Simulation summary

Task: estimate the hybrid DFT (HSE06) result for RbAg3I6 (Cmmm) (at 3 GPa).
Answer: theoretical band gap 0.00 eV

Q: What does DFT (PBEsol) give for trigonal Cu5In4Co (No. 156)?
A: The formation energy is 0.30 eV atom⁻¹.

Q: What does PET-MAD-S 1.6 (machine-learned potential) give for CdMoIr2 (P4/mmm)?
A: The polycrystalline shear modulus in the Voigt-Reuss-Hill approximation is 97.24 GPa, the Young's modulus (Voigt–Reuss–Hill average) is 250.6 GPa, the c11 is 318.9 GPa, the c12 is 108.1 GPa, the c13 is 154.9 GPa and the c33 is 305.5 GPa.

Q: What does PET-OMat-S (machine-learned potential) give for rhombohedral Al2NiCo4Ru (No. 166)?
A: The formation energy is -0.18 eV atom⁻¹.

Q: What does DFT (r2SCAN) give for rhombohedral RhCaCl6 (No. 148) (under +1.12% shear between [0001] and [11-20])?
A: The near-Fermi-level density of states (DOS, window half-width ≈ 0.2 eV) is 0.804 states/eV per atom, the total energy per atom referenced to zero strain is 0.181 meV atom⁻¹ and the shear stress component is 0.220 GPa.

Q: What does DFT (PBEsol) give for tetragonal AlGaFe (No. 107) (pressure: 6 GPa)?
A: The mean atomic volume is 12.1 Å^3/atom.

Q: What does r²SCAN-L give for orthorhombic Au2AgSb (No. 47)?
A: The formation energy is 0.08 eV atom⁻¹.

Task: estimate the DFT (PBEsol) result for orthorhombic Li2Pt3Ti (No. 65) (lattice parameters set to TiPt3Au2 values).
Answer: near-Fermi-level density of states (DOS, window half-width ≈ 0.2 eV) 0.452 states/eV per atom

Task: estimate the DFT (r2SCAN) result for monoclinic ordered RuAs1.5P0.5 (No. 6) ((001)-plane biaxial strain: +2.4%).
Answer: mean atomic volume 16.9 Å^3/atom

Task: estimate the SevenNet-0 (machine-learned potential) result for tetragonal NaBaSeF (No. 129).
Answer: formation energy -2.37 eV atom⁻¹

Q: What does DFT (PBEsol) give for Sr2Rh2Ni (Immm)?
A: The near-Fermi-level density of states (DOS, window half-width ≈ 0.2 eV) is 0.933 states/eV per atom.

Q: What does MACE-MPA-0 (machine-learned potential) give for FeCo3Pd (P21/m)?
A: The formation energy is 0.04 eV atom⁻¹.